Within HSE06, Li3MgRh4Zn4 in Cm, monoclinic (remark: doubtful: it includes the strain energy of another functional's geometry) is found to have a formation energy of -0.4 eV per atom.